{"compound": "dissociation of Mo(NH)(CO)3* into Mo(NH)(CO)2* and CO* on Mo/N-terminated β-Mo2N(001)", "method": "r2SCAN+rVV10//rev-vdW-DF2", "remark": "the same calculation in rev-vdW-DF2 missed its lab check; only an estimate, as no saddle converged", "Ea from the adsorbed reactant [eV]": 0.43}
{"compound": "RuO3* → RuO2* + O* on Ru(0001) precovered with 9.8 O/nm²", "system": "1.02 nm² cell", "method": "rev-vdW-DF2", "remark": "this method missed its lab check on clean surfaces' barriers", "Ea from the adsorbed reactant [eV]": 0.46, "reverse activation barrier from the separately adsorbed products [eV]": 0.72, "coverage-induced shift of the transition-state energy from its clean-surface value, both relative to the gas phase [eV]": 1.76}